DFT results

r2SCAN molecular dynamics gives the recoil ejection of F from the surface of pristine W(110) after an uptake of 3.5 F atoms nm⁻² (single recoil event of 5.498 eV, outermost F knocked outward at 0° to the surface normal, 2 F-W bonds to the substrate, 0.85 nm² supercell at 0 K) a m(F) within the atomic spheres at t = 7.44 fs of 0.00 Bohr magnetons, a m(F) within the atomic spheres at t = 16.12 fs of 0.00 Bohr magnetons, a m(F) within the atomic spheres at t = 24.89 fs of 0.00 Bohr magnetons, a m(F) within the atomic spheres at t = 37.8 fs of 0.00 Bohr magnetons, a m(F) within the atomic spheres at t = 53.1 fs of 0.44 Bohr magnetons and a m(F) within the atomic spheres at t = 67.26 fs of 0.50 Bohr magnetons. PBE0-D3(BJ)//ωB97X-D3(BJ) gives the gas-phase reaction NH3 + cyclo[OSiH2OSiH2OSiH2] → NH2SiH2OSiH2OSiH2OH (second reactant: a molecular model of a siloxane ring of three Si; surface modeled: silica) (remark: not checked against measurements) a Δ$_r$H(298 K) of 14.1 kJ mol⁻¹. r2SCAN+rVV10 gives MoO2Cl2 adsorbed on a full inhibitor layer of pyrrole (bound by pyrrole → C4H4N* + ½ H2; 3.9 per nm²) on clean TiN(100) surface (surface cell area 1.78 nm²) (remark: the inhibitors move aside, over an unknown barrier) a d(Cl_ads–Ti_surf), shortest of 2.50 Å, a d(O_ads–Ti_surf), shortest of 1.90 Å, a height of the precursor Mo atom above the topmost heavy atom of the undisturbed layer of -1.3 Å and a Bader charge of the adsorbate of -1.20 e. optB88-vdW//rev-vdW-DF2 gives the reaction of adsorbed cyclo[C(CHC)CHCHCHCH] with adsorbed O to adsorbed cyclo[C(CC)CHCHCHCH] and OH on Mo(110) (remark: not checked against measurements) an energy change of the surface reaction, each species adsorbed on its own of 0.97 eV. LDA on r2SCAN+rVV10 geometries gives a shorted capacitor of wurtzite Al0.67Sc0.33N (0001) on Pt(111) and under Ti-ended TiN(111) (8 cation planes thick, ordered alloy with zigzag chains of the rarer cation, fcc Pt and rock-salt TiN strained to fit the film, abrupt single-domain model, at the top electrode) (remark: the same calculation in r2SCAN+rVV10 missed its lab check; the top electrode is strained by up to 5.6%; includes any change in the interface's bonding) a change in the interfacial barrier E$_C$ − E$_F$ on ferroelectric switching (P away from minus toward the electrode) of -0.88 eV. HSE06-D3(BJ)//r2SCAN+rVV10 gives the etch reaction 1/2 Cr2O3(s) + 3 Hacac(g) → Cr(acac)3(g) + 1.5 H2O(g) of bulk Cr2O3 in R-3c (remark: only r2SCAN+rVV10 has a lab check's verdict) an overall reaction energy per atom removed of -0.27 eV. HSE06-D3(BJ)//r2SCAN+rVV10 gives the etch reaction ZnF2(s) + TMEDA(g) → ZnF2(TMEDA)(g) (TMEDA = tetramethylethylenediamine) of bulk solid ZnF$_2$ in P42/mnm (remark: only r2SCAN+rVV10 has a lab check's verdict) an overall reaction energy per atom removed of 0.81 eV. r2SCAN+rVV10 predicts that one Ne atom in glassy AlN (at rest in the lowest-energy site of one cell, centered 2.47 Å from the nearest atom of the pristine glass, shortest contact Ne–Al 2.52 Å) (remark: a learned potential made the glass) has a Bader atomic charge Q(Ne) of -0.08 e, a maximum host-atom displacement of 0.06 Å and a strain energy E$_{strain}$ of the host glass of 0.04 eV. ωB97M-V//ωB97X-D3(BJ) predicts that the gas-phase dissociation SiI(NMe2)2 → SiI(NMe2) + NMe2 (remark: not checked against measurements) has an energy required to break the bond at T = 0 K of 1.90 eV. rev-vdW-DF2 gives Me-amd adsorbed on Ru/Si-terminated CsCl-type RuSi(110) (Me-amd: N,N'-dimethylacetamidinate) (remark: this method missed its lab check) an energy of formation from CH$_4$(g), NH$_3$(g) and H$_2$(g) of 3.12 eV. r2SCAN-D4//ωB97X-D3(BJ) gives gaseous Rh(C2H4)(CO)⁺ (singlet, cation of: carbonyl(ethylene)rhodium) (remark: a ground state's spin is unsure) an E$_{el}$(S = 1) − E$_{el}$(S = 0) of 0.44 eV. r²SCAN gives Mn$_{Zn}$ in ZnO (net spin moment: 4 μB for charge +1, 5 μB for charge 0) (remark: this method missed its lab check) a charge-state transition level (+/0) referenced to the VBM of 0.57 eV and a charge-state transition level (+/0) under the CBM of 0.68 eV. r2SCAN+rVV10 predicts that a surface Hf atom (bonded to 6 O, and to F of the adsorbate; 0.9 Å below the adsorbate-free surface's top heavy atom; one of 2 alike) beside intact adsorbed octafluorocyclobutane on bare, unpassivated (-111) surface of the monoclinic polymorph of HfO$_2$ (coverage = 0.76/nm2) has a d$_{min}$(Hf–O) of 1.97 Å, a longest Hf–O bond length of 2.26 Å and an interatomic distance of the Hf-F bond (substrate to adsorbate) of 2.66 Å. GGA-PBEsol predicts that 6 In atoms clustered on an α-cristobalite SiO$_2$(101) surface having 4.9 single surface hydroxyls (one OH per Si) per nm² (most stable structure located, not reacted with the substrate) (remark: the same calculation in r2SCAN+rVV10 missed its lab check) has a binding energy per atom relative to isolated adatoms (positive = bound) of 1.19 eV, an energy to remove one atom from the cluster as an isolated adatom of 1.96 eV, an E$_b$ = (E$_{slab}$ + n E$_{atom}$ − E$_{cluster}$/slab)/n of 1.79 eV and an E$_{frag}$ (3 + 3 atoms, fragments adsorbed) of 3.19 eV. LAK on r2SCAN geometries predicts that an O atom (neighbours Ga at 1.79 Å (which has 3 O), In at 2.08 Å (5 O), In at 2.21 Å (6 O); 2.58 Å from the defect) at an O vacancy (charge +1; the missing O was bonded to 1 In, 1 Ga and 1 Zn; nearest metals Ga at 1.8 Å, In at 2.1 Å, Zn at 2.7 Å, Zn at 3.0 Å and Ga at 3.4 Å) in non-crystalline InGaZnO$_4$ (remark: not checked against measurements; a learned potential made the glass; this form is never the stable one in HSE06) has a ¹⁷O a$_{iso}$ of -68.0 MHz, a ¹⁷O hyperfine principal value (smallest in magnitude) of -52.0 MHz, a ¹⁷O hyperfine coupling A$_{yy}$ (intermediate-magnitude principal value) of -52.0 MHz and a principal value of A(¹⁷O) with the largest magnitude of -100 MHz. r2SCAN+rVV10 predicts that the reaction Si-Si + H2 → Si-H + H-Si of one molecule with one Si-Si bond in hydrogenated amorphous silicon carbide (a-SiC:H, 42 at.% H, Si$_{40}$C$_{44}$H$_{60}$ cell) (at one 2.49 Å bond picked for a low product, with the attacked Si bonded to 3 C and 1 Si, and the leaving Si to 1 H, 2 C and 1 Si at angles of 96°, 107° and 119° to the bond, at the transition state) (remark: the glass is a bond-switching model; other bonds change too) has a Bader charge on Si at the site of attack of 2.56 e, a net Bader charge on the departing Si of 2.17 e, a net Bader charge on the reacting molecule's attacking H of -0.37 e and a transferred-H Bader charge of -0.38 e. r2SCAN-D4/SMD//B3LYP-D4 gives aqueous-phase Ge–H bond breaking by the OH⁻ ion in Ge(GeH$_3$)(OH)$_2$-H (a molecular model of germanium) (3 extra explicit H2O, [etchant] = 1 M, associative alternative to the lowest pathway found) (remark: this method missed its lab check; ωB97M-V's barriers for Ge and SiGe are far above those from measured etch rates) an overall free-energy barrier ΔG‡ (25 °C, largest climb from the reactants or any earlier minimum) of 85.3 kJ mol⁻¹. PBEsol ΔSCF on HSE06 geometries predicts that an In atom (bonded to 5 O at 2.12 to 2.35 Å and 1 N at 2.26 Å; bonded to the added N; 1.0 Å into the amorphous InGaZnO4 from the interface) at an O vacancy with added NH (charge +2; 1.4 Å into the amorphous InGaZnO4 from the interface) in a stack of amorphous Al$_2$O$_3$ film on amorphous InGaZnO$_4$ (remark: atoms' shifts narrowly missed their lab check; one small model of the interface; includes a wider rearrangement of the stack; the passivant doesn't stay bonded at the defect) has an In 3d binding energy shift with respect to the same atom without the defect of 0.22 eV, an initial-state contribution to the In 3d core-level shift relative to the same atom without the defect of 0.27 eV and a final-state component of the In 3d CLS vs. the same atom in the defect-free cell of -0.05 eV. r2SCAN+rVV10 predicts that an inhibitor layer of 1,3-diisopropylimidazol-2-ylidene (bound by IiPr → C9H15N2* + ½ H2) on clean (0001) surface of ruthenium (1.57 nm² surface unit cell, packing density 0.6 molecules/nm²) has a workfunction of 3.83 eV. r²SCAN gives Cl at the coincidence interface of Cu(111) with Ta-terminated trigonal Ta2N(0001) (one solute atom per 0.72 nm², matched at 13:9 surface cells, rotated by 13.9°, Ta2N strained by -1.2% and -1.2%) (remark: not checked against measurements; an idealized interface, with no sites tried inside the Ta2N) an impurity segregation energy from substitutional solution in bulk copper, energetically most favourable site (negative if bound) of -0.34 eV. ωB97M-V/SMD//B3LYP-D4 gives the Ge–Si oxidation reaction between HO$_2$⁻ and the Ge(SiH$_3$)F$_2$–SiH$_3$ molecular cluster model of SiGe in aqueous solution (3 extra explicit H2O, [etchant] = 1 M, multistep oxidation pathway) (remark: this method missed its lab check; ωB97M-V's barriers for Ge and SiGe are far above those from measured etch rates) a Gibbs free energy barrier at 25 °C (largest rise from the reactants or any preceding minimum, including off-path minima) of 62.8 kJ mol⁻¹, a log10 of the Eyring rate constant per bond (s⁻¹) at 25 °C and 1 M etchant of 1.8 and a decimal logarithm of the second-order Eyring rate coefficient per bond in dm³ mol⁻¹ s⁻¹ at 25 °C and infinite dilution of 9.3. HISS gives interstitial O in amorphous In-Ga-Zn oxide (In:Ga:Zn = 4:2:3) (at a site where it rests at charge 0 as a peroxide ion, with O bonded to In at 2.12 Å, In at 2.20 Å, In at 2.55 Å, and O bonded to Zn at 1.94 Å, In at 2.18 Å, Ga at 2.23 Å, Fermi level at the conduction band minimum, against ½O2) (remark: a learned potential made the glass; not checked against measurements, and a related check on crystals missed; one site in one model) a ΔE$_f$ (charge 0) of 0.66 eV. RPBE on rescaled r2SCAN geometries gives one nitrogen atom introduced into the amorphous TiSi structure (in one cell, at the most stable site, with nearby atoms Si 1.84, Ti 2.01, Ti 2.05, Ti 2.13, Ti 2.18, Ti 2.51 Å away, without zero-point energy) (remark: not checked against measurements; a site's energy may be too low, if the glass itself settled; a learned potential made the glass) a solution energy per atom at the most stable site relative to N$_2$ gas of -1.35 eV. RPBE on r2SCAN geometries gives Co diffusion by exchange with a vacancy in ZrN in Fm-3m, cubic (Zr-site substitutional–vacancy pair, vacancy also on the Zr site) (remark: not checked against measurements; activation energies built on it missed their lab check) a migration energy for three-dimensional diffusion of 2.51 eV and an E$_{saddle}$,max (solute hops) − E$_{min}$ (solute–vacancy pair) of 0.42 eV.